Relaxed structures from a DFT study of a neutral N atom on Si's site in H-covered Si(001)-2×1, strained by +1.5% in its plane

They can include metastable forms and reference structures, such as a clean host or a free molecule. Learned potentials proposed many of the starting structures, and made any amorphous part.

A slab (H48NSi223, net moment 1 μB), relaxed in r2SCAN+rVV10 with the first 64 atoms held:
272
Lattice="15.6054 0 0 0 15.6054 0 0 0 32.5" pbc="T T F"
H 1.144 1.951 6
H 2.758 1.951 6
H 5.045 1.951 6
H 6.659 1.951 6
H 8.946 1.951 6
H 10.56 1.951 6
H 12.848 1.951 6
H 14.462 1.951 6
H 1.144 5.852 6
H 2.758 5.852 6
H 5.045 5.852 6
H 6.659 5.852 6
H 8.946 5.852 6
H 10.56 5.852 6
H 12.848 5.852 6
H 14.462 5.852 6
H 1.144 9.753 6
H 2.758 9.753 6
H 5.045 9.753 6
H 6.659 9.753 6
H 8.946 9.753 6
H 10.56 9.753 6
H 12.848 9.753 6
H 14.462 9.753 6
H 1.144 13.655 6
H 2.758 13.655 6
H 5.045 13.655 6
H 6.659 13.655 6
H 8.946 13.655 6
H 10.56 13.655 6
H 12.848 13.655 6
H 14.462 13.655 6
Si 0 1.951 6.955
Si 3.901 1.951 6.955
Si 7.803 1.951 6.955
Si 11.704 1.951 6.955
Si 0 5.852 6.955
Si 3.901 5.852 6.955
Si 7.803 5.852 6.955
Si 11.704 5.852 6.955
Si 0 9.753 6.955
Si 3.901 9.753 6.955
Si 7.803 9.753 6.955
Si 11.704 9.753 6.955
Si 0 13.655 6.955
Si 3.901 13.655 6.955
Si 7.803 13.655 6.955
Si 11.704 13.655 6.955
Si 0 0 8.3
Si 3.901 0 8.3
Si 7.803 0 8.3
Si 11.704 0 8.3
Si 0 3.901 8.3
Si 3.901 3.901 8.3
Si 7.803 3.901 8.3
Si 11.704 3.901 8.3
Si 0 7.803 8.3
Si 3.901 7.803 8.3
Si 7.803 7.803 8.3
Si 11.704 7.803 8.3
Si 0 11.704 8.3
Si 3.901 11.704 8.3
Si 7.803 11.704 8.3
Si 11.704 11.704 8.3
Si 1.95 -0.001 9.64
Si 5.853 0 9.645
Si 9.754 0 9.639
Si 13.654 0 9.645
Si 1.95 3.901 9.64
Si 5.852 3.901 9.646
Si 9.753 3.901 9.639
Si 13.654 3.901 9.646
Si 1.95 7.803 9.64
Si 5.852 7.803 9.646
Si 9.753 7.803 9.639
Si 13.654 7.803 9.646
Si 1.95 11.705 9.64
Si 5.853 11.704 9.645
Si 9.754 11.704 9.639
Si 13.654 11.704 9.645
Si 1.951 1.95 10.98
Si 13.654 1.95 10.991
Si 5.854 1.95 10.991
Si 9.754 1.95 10.979
Si 1.95 5.852 10.981
Si 5.853 5.852 10.991
Si 9.754 5.852 10.979
Si 13.654 5.852 10.991
Si 1.951 9.754 10.98
Si 5.854 9.754 10.991
Si 9.754 9.754 10.979
Si 13.654 9.754 10.991
Si 1.949 13.655 10.984
Si 5.854 13.655 10.991
Si 9.753 13.655 10.98
Si 13.651 13.655 10.99
Si 0.006 1.948 12.328
Si 3.896 1.95 12.328
Si 7.811 1.95 12.329
Si 11.696 1.95 12.329
Si 0.005 5.852 12.33
Si 3.896 5.852 12.328
Si 7.811 5.852 12.329
Si 11.697 5.852 12.329
Si 0.006 9.755 12.328
Si 3.896 9.755 12.327
Si 7.811 9.754 12.329
Si 11.697 9.754 12.329
Si 0 13.655 12.33
Si 3.898 13.655 12.329
Si 7.812 13.654 12.33
Si 11.695 13.655 12.331
Si 0.003 -0.001 13.675
Si 3.896 0 13.672
Si 7.816 0 13.674
Si 11.691 0.001 13.675
Si 0.008 3.898 13.671
Si 3.894 3.9 13.67
Si 7.815 3.9 13.672
Si 11.693 3.901 13.673
Si 0.008 7.805 13.671
Si 3.894 7.804 13.67
Si 7.815 7.803 13.672
Si 11.693 7.804 13.673
Si 0.003 11.704 13.675
Si 3.896 11.704 13.672
Si 7.816 11.703 13.674
Si 11.691 11.704 13.675
Si 5.857 0.001 14.997
Si 9.754 0.002 15.045
Si 13.647 0.003 15.001
Si 1.951 3.897 15.031
Si 5.855 3.9 14.992
Si 9.754 3.901 15.041
Si 13.653 3.899 14.994
Si 1.95 7.807 15.031
Si 5.855 7.804 14.992
Si 9.754 7.803 15.041
Si 13.653 7.805 14.994
Si 1.951 11.711 15.03
Si 5.857 11.703 14.997
Si 9.754 11.702 15.045
Si 13.647 11.7 15.001
Si 1.951 15.599 15.03
Si 5.858 1.953 16.332
Si 13.642 1.956 16.34
Si 5.856 5.852 16.323
Si 13.657 5.852 16.323
Si 13.642 9.748 16.34
Si 5.858 9.751 16.332
Si 5.857 13.655 16.33
Si 13.653 13.655 16.331
Si 1.948 1.941 16.378
Si 9.752 1.954 16.4
Si 1.951 5.852 16.377
Si 9.756 5.852 16.392
Si 1.948 9.763 16.377
Si 9.752 9.75 16.4
Si 1.957 13.655 16.392
Si 9.754 13.655 16.396
Si 3.93 1.939 17.688
Si 15.573 1.942 17.693
Si 7.773 1.96 17.718
Si 11.726 1.964 17.729
Si 3.933 5.852 17.685
Si 7.771 5.852 17.703
Si 11.743 5.852 17.701
Si 15.577 5.852 17.693
Si 7.773 9.745 17.718
Si 11.726 9.74 17.729
Si 3.93 9.765 17.688
Si 15.573 9.762 17.693
Si 3.945 13.655 17.709
Si 7.77 13.655 17.709
Si 11.738 13.654 17.709
Si 15.575 13.655 17.699
Si 3.937 3.894 19.014
Si 15.566 3.894 19.026
Si 3.937 7.81 19.014
Si 15.566 7.81 19.026
Si 15.562 11.708 19.044
Si 15.562 15.602 19.044
Si 3.96 0.002 19.051
Si 7.757 0.002 19.053
Si 11.751 -0.001 19.058
Si 7.757 3.917 19.063
Si 11.743 3.929 19.074
Si 7.757 7.787 19.063
Si 11.743 7.775 19.074
Si 3.96 11.702 19.051
Si 7.757 11.702 19.053
Si 11.751 11.705 19.058
Si 1.957 -0.001 20.282
Si 1.954 3.897 20.272
Si 9.743 3.943 20.338
Si 1.954 7.807 20.272
Si 9.743 7.761 20.338
Si 1.957 11.705 20.282
Si 9.751 11.706 20.298
Si 9.751 15.604 20.298
Si 5.864 0.008 20.505
Si 5.825 3.9 20.461
Si 13.678 3.896 20.475
Si 5.825 7.804 20.461
Si 13.678 7.808 20.475
Si 5.864 11.696 20.505
Si 13.662 11.71 20.491
Si 13.661 15.6 20.492
Si 1.962 1.951 21.582
Si 9.771 1.962 21.58
Si 1.938 5.852 21.565
Si 9.772 9.742 21.581
Si 1.963 9.753 21.581
Si 1.955 13.655 21.586
Si 9.745 13.655 21.607
Si 9.815 5.852 21.741
Si 5.69 5.852 21.77
Si 13.75 5.852 21.832
Si 13.674 1.948 21.864
Si 5.867 1.98 21.87
Si 5.867 9.724 21.87
Si 13.674 9.756 21.864
Si 5.862 13.655 21.885
Si 13.654 13.655 21.887
Si 0.134 1.949 23.077
Si 3.792 1.956 23.077
Si 11.609 1.954 23.07
Si 7.948 2.142 23.062
Si 0.152 5.852 23.08
Si 3.738 5.852 23.069
N 8.621 5.852 23.08
Si 11.768 5.852 23.078
Si 7.949 9.562 23.062
Si 3.792 9.748 23.078
Si 11.609 9.75 23.07
Si 0.134 9.755 23.076
Si 0.129 13.655 23.085
Si 3.785 13.655 23.08
Si 7.924 13.655 23.113
Si 11.574 13.655 23.099
Si 8.698 4.308 24.01
Si 8.698 7.396 24.01
Si 0.756 0.002 24.278
Si 3.169 0.004 24.275
Si 10.957 0.021 24.276
Si 8.544 0.105 24.271
Si 0.748 3.897 24.278
Si 3.156 3.899 24.275
Si 11.067 3.93 24.253
Si 0.748 7.807 24.278
Si 3.156 7.805 24.275
Si 11.067 7.775 24.253
Si 8.544 11.599 24.271
Si 0.756 11.702 24.278
Si 3.169 11.701 24.275
Si 10.957 11.683 24.276
H 8.023 4.572 25.31
H 8.023 7.133 25.31
H 0.242 0.007 25.68
H 3.685 0.004 25.676
H 11.464 0.03 25.681
H 8.051 0.088 25.681
H 0.223 3.902 25.676
H 3.683 3.917 25.672
H 11.482 3.895 25.686
H 0.222 7.802 25.676
H 3.683 7.786 25.672
H 11.482 7.81 25.686
H 8.051 11.616 25.681
H 0.242 11.697 25.68
H 3.685 11.7 25.676
H 11.464 11.674 25.681

A slab (H48NSi223, net moment 1 μB), relaxed in r2SCAN+rVV10 with the first 64 atoms held:
272
Lattice="15.6054 0 0 0 15.6054 0 0 0 32.5" pbc="T T F"
H 1.144 1.951 6
H 2.758 1.951 6
H 5.045 1.951 6
H 6.659 1.951 6
H 8.946 1.951 6
H 10.56 1.951 6
H 12.848 1.951 6
H 14.462 1.951 6
H 1.144 5.852 6
H 2.758 5.852 6
H 5.045 5.852 6
H 6.659 5.852 6
H 8.946 5.852 6
H 10.56 5.852 6
H 12.848 5.852 6
H 14.462 5.852 6
H 1.144 9.753 6
H 2.758 9.753 6
H 5.045 9.753 6
H 6.659 9.753 6
H 8.946 9.753 6
H 10.56 9.753 6
H 12.848 9.753 6
H 14.462 9.753 6
H 1.144 13.655 6
H 2.758 13.655 6
H 5.045 13.655 6
H 6.659 13.655 6
H 8.946 13.655 6
H 10.56 13.655 6
H 12.848 13.655 6
H 14.462 13.655 6
Si 0 1.951 6.955
Si 3.901 1.951 6.955
Si 7.803 1.951 6.955
Si 11.704 1.951 6.955
Si 0 5.852 6.955
Si 3.901 5.852 6.955
Si 7.803 5.852 6.955
Si 11.704 5.852 6.955
Si 0 9.753 6.955
Si 3.901 9.753 6.955
Si 7.803 9.753 6.955
Si 11.704 9.753 6.955
Si 0 13.655 6.955
Si 3.901 13.655 6.955
Si 7.803 13.655 6.955
Si 11.704 13.655 6.955
Si 0 0 8.3
Si 3.901 0 8.3
Si 7.803 0 8.3
Si 11.704 0 8.3
Si 0 3.901 8.3
Si 3.901 3.901 8.3
Si 7.803 3.901 8.3
Si 11.704 3.901 8.3
Si 0 7.803 8.3
Si 3.901 7.803 8.3
Si 7.803 7.803 8.3
Si 11.704 7.803 8.3
Si 0 11.704 8.3
Si 3.901 11.704 8.3
Si 7.803 11.704 8.3
Si 11.704 11.704 8.3
Si 1.949 -0.001 9.641
Si 5.852 0 9.646
Si 9.754 -0.001 9.64
Si 13.656 -0.001 9.647
Si 1.95 3.902 9.64
Si 5.852 3.902 9.646
Si 9.754 3.902 9.639
Si 13.655 3.902 9.646
Si 1.95 7.803 9.639
Si 5.852 7.803 9.646
Si 9.754 7.803 9.639
Si 13.655 7.803 9.645
Si 1.949 11.704 9.639
Si 5.852 11.704 9.645
Si 9.754 11.704 9.639
Si 13.655 11.703 9.645
Si 1.948 1.952 10.98
Si 5.852 1.951 10.992
Si 9.755 1.951 10.979
Si 13.656 1.951 10.991
Si 1.948 5.854 10.98
Si 5.852 5.853 10.992
Si 9.755 5.853 10.979
Si 13.656 5.853 10.991
Si 1.948 9.754 10.979
Si 5.851 9.754 10.992
Si 9.755 9.754 10.979
Si 13.655 9.753 10.99
Si 1.945 13.653 10.982
Si 5.851 13.653 10.992
Si 9.757 13.653 10.981
Si 13.659 13.652 10.992
Si 0.006 1.953 12.333
Si 3.892 1.952 12.327
Si 7.811 1.95 12.327
Si 11.7 1.952 12.329
Si 0.006 5.855 12.333
Si 3.892 5.855 12.328
Si 7.811 5.853 12.327
Si 11.699 5.854 12.328
Si 0.005 9.752 12.33
Si 3.891 9.755 12.327
Si 7.811 9.754 12.326
Si 11.699 9.753 12.328
Si 0.005 13.647 12.341
Si 3.889 13.654 12.326
Si 7.812 13.652 12.328
Si 11.703 13.652 12.329
Si 0.008 0 13.675
Si 3.886 -0.001 13.667
Si 11.701 -0.001 13.669
Si 0.009 3.906 13.678
Si 3.887 3.904 13.669
Si 7.815 3.902 13.669
Si 11.698 3.904 13.671
Si 0.009 7.806 13.679
Si 3.888 7.806 13.671
Si 7.815 7.805 13.67
Si 11.697 7.805 13.673
Si 0.006 11.691 13.688
Si 3.882 11.704 13.671
Si 7.815 11.701 13.673
Si 11.7 11.702 13.673
Si 7.816 15.603 13.668
Si 1.948 -0.001 15.039
Si 13.655 0.004 15.001
Si 1.95 3.906 15.042
Si 5.851 3.904 14.983
Si 9.757 3.904 15.034
Si 13.653 3.909 15.001
Si 1.951 7.806 15.044
Si 5.851 7.807 14.987
Si 9.757 7.806 15.037
Si 13.653 7.807 15.002
Si 5.845 11.704 14.982
Si 9.761 11.703 15.036
Si 13.649 11.69 15.015
Si 5.849 15.601 14.98
Si 9.762 15.601 15.029
Si 1.95 11.692 15.053
Si 5.848 1.947 16.306
Si 13.655 1.96 16.336
Si 5.853 5.856 16.315
Si 13.653 5.862 16.339
Si 5.847 9.759 16.319
Si 5.847 13.651 16.315
Si 13.654 13.654 16.331
Si 9.764 1.946 16.376
Si 1.946 1.952 16.39
Si 1.952 5.859 16.397
Si 9.757 5.856 16.387
Si 1.962 9.741 16.42
Si 13.644 9.739 16.365
Si 9.762 9.757 16.392
Si 1.94 13.651 16.391
Si 9.76 13.653 16.388
Si 3.936 1.944 17.687
Si 7.772 1.936 17.661
Si 11.736 1.961 17.709
Si 15.572 1.962 17.713
Si 3.944 5.854 17.699
Si 7.768 5.857 17.686
Si 11.734 5.864 17.714
Si 15.572 5.861 17.712
Si 3.96 9.729 17.734
Si 15.575 9.749 17.727
Si 7.768 9.778 17.678
Si 3.929 13.639 17.687
Si 7.767 13.651 17.684
Si 11.742 13.656 17.708
Si 15.564 13.662 17.712
Si 11.718 9.735 17.75
Si 11.753 0.008 19.046
Si 3.949 3.899 19.024
Si 7.761 3.881 18.992
Si 7.754 7.833 19.003
Si 3.958 11.699 19.049
Si 7.76 11.713 19.042
Si 3.929 15.59 19.017
Si 7.744 15.6 19.014
Si 15.54 0.013 19.058
Si 11.753 3.92 19.052
Si 15.563 3.917 19.06
Si 4.001 7.768 19.094
Si 11.713 7.776 19.117
Si 15.57 7.797 19.075
Si 11.754 11.711 19.064
Si 15.558 11.712 19.057
Si 9.74 0.009 20.252
Si 1.969 3.906 20.286
Si 9.736 3.933 20.26
Si 1.985 7.786 20.304
Si 9.667 7.803 20.34
Si 1.958 11.702 20.287
Si 9.751 11.731 20.296
Si 1.942 15.603 20.277
Si 5.868 3.864 20.429
Si 5.829 15.57 20.438
Si 13.639 0.033 20.517
Si 13.653 3.923 20.496
Si 5.948 7.757 20.537
Si 13.655 7.81 20.514
Si 5.863 11.697 20.491
Si 13.661 11.723 20.509
Si 9.71 1.966 21.531
Si 1.937 1.949 21.577
Si 2.067 5.839 21.612
Si 9.473 5.835 21.633
Si 1.975 9.75 21.589
Si 9.748 9.786 21.604
Si 1.948 13.655 21.585
Si 9.744 13.694 21.587
Si 5.809 1.909 21.79
Si 13.62 1.998 21.909
Si 6.226 5.734 21.853
Si 13.633 5.861 21.888
Si 5.876 9.747 21.879
Si 13.676 9.77 21.891
Si 5.848 13.657 21.863
Si 13.649 13.682 21.894
N 7.918 5.462 22.522
Si 3.777 1.941 23.049
Si 7.845 2.015 22.984
Si 11.458 5.924 23.031
Si 0.119 1.968 23.092
Si 11.493 2.039 23.074
Si 0.171 5.846 23.075
Si 3.998 5.824 23.084
Si 0.156 9.743 23.095
Si 3.807 9.749 23.081
Si 11.596 9.814 23.086
Si 7.929 9.868 23.103
Si 0.126 13.659 23.09
Si 3.78 13.656 23.074
Si 11.566 13.724 23.092
Si 7.912 13.754 23.076
Si 8.289 4.206 23.761
Si 10.688 4.02 24.167
Si 0.75 0.009 24.279
Si 3.163 0.004 24.267
Si 8.504 0.121 24.263
Si 10.913 0.083 24.276
Si 0.806 3.91 24.28
Si 3.226 3.9 24.262
Si 0.822 7.783 24.273
Si 3.247 7.77 24.26
Si 11.022 7.874 24.301
Si 0.764 11.704 24.283
Si 3.178 11.703 24.276
Si 8.544 11.821 24.289
Si 10.953 11.77 24.284
Si 8.692 8.081 24.357
H 7.576 4.572 25.019
H 7.933 7.525 25.512
H 10.93 4.001 25.641
H 0.243 0.007 25.683
H 3.687 0.015 25.666
H 7.97 0.105 25.657
H 11.421 0.089 25.68
H 3.73 3.842 25.667
H 0.312 3.913 25.69
H 0.332 7.779 25.685
H 3.738 7.813 25.67
H 11.618 7.806 25.668
H 0.255 11.701 25.686
H 3.697 11.713 25.676
H 8.024 11.8 25.689
H 11.474 11.759 25.683

A slab (H48NSi223, net moment 1 μB), relaxed in r2SCAN+rVV10 with the first 64 atoms held:
272
Lattice="15.6054 0 0 0 15.6054 0 0 0 32.5" pbc="T T F"
H 1.144 1.951 6
H 2.758 1.951 6
H 5.045 1.951 6
H 6.659 1.951 6
H 8.946 1.951 6
H 10.56 1.951 6
H 12.848 1.951 6
H 14.462 1.951 6
H 1.144 5.852 6
H 2.758 5.852 6
H 5.045 5.852 6
H 6.659 5.852 6
H 8.946 5.852 6
H 10.56 5.852 6
H 12.848 5.852 6
H 14.462 5.852 6
H 1.144 9.753 6
H 2.758 9.753 6
H 5.045 9.753 6
H 6.659 9.753 6
H 8.946 9.753 6
H 10.56 9.753 6
H 12.848 9.753 6
H 14.462 9.753 6
H 1.144 13.655 6
H 2.758 13.655 6
H 5.045 13.655 6
H 6.659 13.655 6
H 8.946 13.655 6
H 10.56 13.655 6
H 12.848 13.655 6
H 14.462 13.655 6
Si 0 1.951 6.955
Si 3.901 1.951 6.955
Si 7.803 1.951 6.955
Si 11.704 1.951 6.955
Si 0 5.852 6.955
Si 3.901 5.852 6.955
Si 7.803 5.852 6.955
Si 11.704 5.852 6.955
Si 0 9.753 6.955
Si 3.901 9.753 6.955
Si 7.803 9.753 6.955
Si 11.704 9.753 6.955
Si 0 13.655 6.955
Si 3.901 13.655 6.955
Si 7.803 13.655 6.955
Si 11.704 13.655 6.955
Si 0 0 8.3
Si 3.901 0 8.3
Si 7.803 0 8.3
Si 11.704 0 8.3
Si 0 3.901 8.3
Si 3.901 3.901 8.3
Si 7.803 3.901 8.3
Si 11.704 3.901 8.3
Si 0 7.803 8.3
Si 3.901 7.803 8.3
Si 7.803 7.803 8.3
Si 11.704 7.803 8.3
Si 0 11.704 8.3
Si 3.901 11.704 8.3
Si 7.803 11.704 8.3
Si 11.704 11.704 8.3
Si 1.951 -0.001 9.639
Si 5.852 -0.001 9.647
Si 9.753 -0.001 9.639
Si 1.951 3.901 9.638
Si 5.852 3.901 9.646
Si 9.753 3.901 9.638
Si 13.655 3.901 9.646
Si 1.951 7.803 9.638
Si 5.852 7.803 9.646
Si 9.753 7.803 9.638
Si 13.655 7.803 9.646
Si 1.951 11.705 9.639
Si 5.852 11.705 9.647
Si 9.753 11.705 9.639
Si 13.655 11.707 9.648
Si 13.655 15.602 9.648
Si 1.95 1.95 10.977
Si 5.852 1.95 10.992
Si 9.754 1.95 10.978
Si 13.655 1.949 10.991
Si 1.95 5.852 10.977
Si 5.852 5.852 10.991
Si 9.754 5.852 10.977
Si 13.655 5.852 10.991
Si 1.95 9.754 10.977
Si 5.852 9.754 10.992
Si 9.754 9.754 10.977
Si 13.655 9.755 10.991
Si 1.951 13.655 10.98
Si 5.852 13.655 10.996
Si 9.753 13.655 10.98
Si 13.655 13.655 11.003
Si 0.008 1.949 12.327
Si 3.892 1.95 12.328
Si 7.811 1.95 12.328
Si 11.696 1.949 12.327
Si 0.008 5.852 12.327
Si 3.893 5.852 12.327
Si 7.811 5.852 12.327
Si 11.696 5.852 12.327
Si 0.008 9.755 12.327
Si 3.892 9.754 12.327
Si 7.811 9.754 12.328
Si 11.696 9.755 12.327
Si 0.014 13.655 12.338
Si 3.892 13.655 12.333
Si 7.811 13.655 12.333
Si 11.69 13.655 12.338
Si 0.017 0.004 13.679
Si 3.888 0.002 13.675
Si 7.815 0.002 13.675
Si 11.687 0.004 13.679
Si 0.011 3.899 13.668
Si 3.888 3.901 13.669
Si 7.815 3.901 13.669
Si 11.694 3.899 13.668
Si 0.011 7.805 13.668
Si 3.888 7.803 13.669
Si 7.815 7.803 13.669
Si 11.693 7.805 13.668
Si 0.017 11.699 13.679
Si 3.888 11.702 13.675
Si 7.815 11.702 13.675
Si 11.687 11.7 13.679
Si 5.851 0.003 14.99
Si 1.948 3.9 15.037
Si 5.852 3.901 14.984
Si 9.756 3.9 15.036
Si 13.655 3.899 14.986
Si 1.948 7.804 15.037
Si 5.852 7.803 14.984
Si 9.756 7.805 15.036
Si 13.655 7.805 14.985
Si 5.852 11.701 14.99
Si 13.655 11.706 14.989
Si 13.655 15.603 14.989
Si 1.956 0.01 15.055
Si 9.748 0.009 15.054
Si 1.956 11.694 15.055
Si 9.748 11.695 15.054
Si 13.655 1.947 16.318
Si 5.852 1.956 16.323
Si 5.852 5.852 16.313
Si 13.655 5.852 16.313
Si 5.852 9.748 16.323
Si 13.655 9.757 16.317
Si 5.851 13.655 16.315
Si 13.654 13.655 16.326
Si 1.962 1.967 16.416
Si 9.743 1.967 16.414
Si 1.942 5.852 16.382
Si 9.763 5.852 16.381
Si 1.962 9.737 16.415
Si 9.743 9.738 16.414
Si 1.944 13.655 16.397
Si 9.759 13.655 16.397
Si 11.747 1.948 17.7
Si 15.563 1.949 17.701
Si 3.965 1.978 17.729
Si 7.74 1.976 17.726
Si 3.93 5.852 17.679
Si 7.775 5.852 17.678
Si 11.747 5.852 17.693
Si 15.563 5.852 17.694
Si 3.964 9.726 17.728
Si 7.74 9.728 17.726
Si 11.747 9.756 17.7
Si 15.563 9.755 17.701
Si 3.937 13.655 17.689
Si 7.766 13.655 17.689
Si 11.748 13.655 17.712
Si 15.56 13.654 17.712
Si 3.951 0.002 19.029
Si 7.752 0.001 19.029
Si 11.767 3.9 19.034
Si 15.543 3.9 19.035
Si 11.767 7.804 19.034
Si 15.544 7.804 19.036
Si 3.95 11.703 19.029
Si 7.752 11.703 19.029
Si 11.762 0.003 19.055
Si 15.546 0.003 19.055
Si 3.987 3.954 19.076
Si 7.719 3.951 19.073
Si 3.987 7.751 19.076
Si 7.719 7.753 19.072
Si 11.762 11.701 19.055
Si 15.546 11.7 19.055
Si 1.951 3.896 20.24
Si 9.754 3.894 20.237
Si 1.951 7.808 20.24
Si 9.755 7.81 20.237
Si 1.952 11.706 20.271
Si 9.75 11.707 20.27
Si 1.953 15.603 20.27
Si 9.75 15.603 20.27
Si 5.851 0.032 20.457
Si 13.654 0.013 20.523
Si 13.655 3.907 20.5
Si 13.655 7.797 20.5
Si 5.85 11.672 20.456
Si 13.653 11.69 20.523
Si 5.856 4.149 20.595
Si 5.856 7.556 20.593
Si 2.019 5.852 21.505
Si 9.684 5.852 21.498
Si 1.964 1.953 21.56
Si 9.738 1.953 21.558
Si 1.964 9.75 21.56
Si 9.738 9.751 21.558
Si 1.953 13.654 21.577
Si 9.75 13.655 21.577
N 5.865 5.851 21.698
Si 5.851 2.029 21.814
Si 5.851 9.676 21.814
Si 5.851 13.655 21.846
Si 13.653 1.979 21.915
Si 13.653 5.852 21.889
Si 13.652 9.725 21.915
Si 13.654 13.655 21.898
Si 7.651 5.851 22.739
Si 4.044 5.852 22.757
Si 3.815 1.941 23.03
Si 7.886 1.939 23.028
Si 0.198 5.852 23.032
Si 11.501 5.852 23.029
Si 3.815 9.763 23.03
Si 7.886 9.765 23.028
Si 0.166 1.978 23.092
Si 11.534 1.978 23.092
Si 0.166 9.726 23.092
Si 11.533 9.726 23.093
Si 0.136 13.655 23.09
Si 3.791 13.655 23.062
Si 7.911 13.655 23.062
Si 11.566 13.655 23.091
Si 3.348 3.984 24.099
Si 8.346 3.987 24.088
Si 3.349 7.719 24.098
Si 8.345 7.717 24.088
Si 0.914 3.945 24.223
Si 10.78 3.947 24.219
Si 0.914 7.759 24.223
Si 10.779 7.757 24.219
Si 0.778 0.01 24.274
Si 3.19 0.007 24.258
Si 8.512 0.007 24.258
Si 10.924 0.011 24.274
Si 0.778 11.694 24.274
Si 3.19 11.696 24.258
Si 8.512 11.697 24.258
Si 10.924 11.693 24.274
H 3.903 4.059 25.484
H 7.789 4.066 25.473
H 3.904 7.645 25.484
H 7.789 7.637 25.473
H 0.279 0.014 25.681
H 3.721 0.016 25.653
H 7.981 0.016 25.653
H 11.423 0.015 25.682
H 0.504 3.97 25.659
H 11.185 3.974 25.657
H 0.504 7.734 25.659
H 11.184 7.731 25.657
H 0.279 11.69 25.681
H 3.72 11.688 25.653
H 7.981 11.688 25.653
H 11.423 11.69 25.682
